Compound & Space group & Case & Method & Remark & Phonon contribution to the basal-plane electrical resistivity at 300 K [uOhm cm] & ρ$_c$ (phonon-limited, 300 K) [uOhm cm] & Electron-phonon coupling constant λ & Electronic MFP λ$_e$ (T = 300 K) [nm] & expt. \\
\hline
TaInS2 & P-6m2 & +2.4% uniaxial strain along [0001], other dimensions held & DFT (r2SCAN) & - & 36.95 & 64.86 & 0.628 & 5.518 & - \\
Ti4Al3 & P6/mmm & - & DFT (r2SCAN) & - & 32.04 & 15.22 & 0.249 & 8.075 & - \\
Cu$_2$CaSiAs & I4mm, #107 & on the lattice of CaPd2SiAs & DFT (r2SCAN) & - & 18.49 & 19.76 & 0.314 & 10.94 & - \\
Hf2Zr2Al3 & P6/mmm & - & DFT (r2SCAN) & - & 32.10 & 18.34 & 0.278 & 7.730 & - \\
Ir$_3$WO$_8$ & R-3, #148 & - & DFT (r2SCAN) & - & 23.28 & 90.67 & 0.169 & 9.492 & - \\
Ti$_2$ScB$_6$ & P6/mmm, #191 & on the lattice of ScV2B6 & DFT (PBEsol) & - & 4.434 & 5.778 & 0.177 & 27.74 & - \\
Al$_4$InIr$_5$ & P4/mmm, #123 & - & DFT (r2SCAN) & - & 6.295 & 9.160 & 0.162 & 36.88 & - \\
AuAg & P4/nmm, #129 & on the lattice of AgIn & DFT (PBEsol) & - & 12.47 & 16.15 & 0.725 & 7.696 & - \\
AlB2-type VB2 & P6/mmm & - & DFT (PBEsol) & - & 8.199 & 6.154 & 0.298 & 10.11 & resistivity 13 μΩ cm, resistivity 16 μΩ cm \\
CuPd$_3$Ca$_2$ & R-3m, #166 & - & DFT (r2SCAN) & - & 10.99 & 8.579 & 0.153 & 17.57 & - \\
Y$_2$SiSe & R-3m, #166 & on the lattice of Sc2SiSe & DFT (r2SCAN) & - & 20.11 & 32.41 & 0.158 & 16.59 & - \\
PtRh$_5$ & P4/mmm, #123 & - & DFT (r2SCAN) & - & 6.358 & 7.368 & 0.434 & 6.195 & - \\
Ag$_2$PtHf & I4/mmm, #139 & on the lattice of HfPtPd2 & DFT (PBEsol) & - & 13.74 & 32.23 & 0.269 & 12.31 & - \\
AlInSc$_4$ & P-6m2, #187 & - & DFT (r2SCAN) & - & 100.6 & 48.32 & 0.489 & 2.180 & - \\
Au$_4$AgMg$_2$ & I4/mmm, #139 & - & DFT (r2SCAN) & - & 6.987 & 9.616 & 0.271 & 19.18 & - \\
GaTi$_3$N$_2$ & P6$_3$/mmc, #194 & - & DFT (r2SCAN) & - & 82.75 & 87.89 & 0.635 & 2.612 & - \\
RuSrGe$_3$ & I4mm, #107 & - & DFT (r2SCAN) & - & 51.27 & 58.17 & 0.719 & 3.594 & - \\
Sn$_2$In$_2$Ca & P-3m1, #164 & - & DFT (r2SCAN) & - & 46.36 & 111.0 & 0.379 & 8.443 & - \\
NbHfN$_2$ & P-6m2, #187 & 3 + 3 superlattice & DFT (PBEsol) & - & 45.25 & 47.31 & 0.328 & 6.590 & - \\
V2ZnN & R-3m & on the lattice of Ti2ZnN & DFT (r2SCAN) & - & 45.68 & 32.39 & 0.535 & 3.271 & - \\
Ni$_2$NbTa & P4/mmm, #123 & - & DFT (r2SCAN) & - & 17.34 & 14.91 & 0.625 & 4.304 & - \\
BaSr4 & R-3m & - & DFT (r2SCAN) & doubtful & 64.70 & 55.20 & 0.240 & 8.536 & - \\
Al$_3$PtLa & I4mm, #107 & on the lattice of SrPtAl3 & DFT (PBEsol) & - & 26.42 & 38.00 & 0.472 & 6.031 & - \\
Ni$_2$CuMo & I-4m2, #119 & - & DFT (r2SCAN) & - & 26.92 & 148.6 & 0.399 & 2.895 & - \\